crystal; symmetry; case; theory; remark; defect formation energy [eV]
AgAl6; R-3m; neutral Ag-on-Al antisite (site 1 of 3), 28-atom cell, Ag-rich; DFT-r2SCAN; doubtful; 0.34
mercury pyroantimonate pyrochlore; -; neutral mercury vacancy defect, supercell size: 44 atoms, reference: pure elements; DFT (LDA); doubtful: it includes the strain energy of another functional's geometry; 3.84